Calculated properties

| compound | symmetry | system | method | result |
|---|---|---|---|---|
| NiPdAu2In8 | I4/mmm | - | MACE-MPA-0 (machine-learned potential) | lowest Γ-point phonon frequency excluding acoustic modes (imaginary reported as negative) 57.10 cm^-1 |
| diamond cubic elemental tin | - | biaxial ε_∥ = -0.5%, (110) plane | PET-OMat-S (machine-learned potential) | lowest Γ-point phonon frequency excluding acoustic modes (imaginary reported as negative) 179.3 cm^-1 |
| SrCaAu2Ga2 | P-3m1 | +1.5% uniaxial strain along [1-100] | hybrid DFT (HSE06) | lowest Γ-point phonon frequency excluding acoustic modes (imaginary reported as negative) 57.40 cm^-1 |
| MgZn4O5 | R3m | - | DFT (PBEsol) | lowest Γ-point phonon frequency excluding acoustic modes (imaginary reported as negative) 52.29 cm^-1 |
| B19 TiAu | Pmma | - | hybrid DFT (HSE06) | lowest Γ-point phonon frequency excluding acoustic modes (imaginary reported as negative) 75.67 cm^-1 |
| Na2BiOF5 | I4mm | - | hybrid DFT (HSE06) | lowest Γ-point phonon frequency excluding acoustic modes (imaginary reported as negative) -95.77 cm^-1 |
| V5Pd | Cmmm | -2.25% uniaxial strain along [001] | DFT (r2SCAN) | lowest Γ-point phonon frequency excluding acoustic modes (imaginary reported as negative) 139.3 cm^-1 |
| Be5Se2Te3 | I-4m2, tetragonal | - | DFT (PBEsol) | lowest Γ-point phonon frequency excluding acoustic modes (imaginary reported as negative) 68.58 cm^-1; average high-frequency dielectric constant 7.066; orientation-averaged phonon thermal conductivity at room temperature 38.98 W/m-K; lattice thermal conductivity perpendicular to the c axis at room temperature 46.69 W/m-K; orientation-averaged phonon thermal conductivity at room temperature for isotopically pure material 57.43 W/m-K; orientationally averaged refractive index in the long-wavelength limit 2.658 |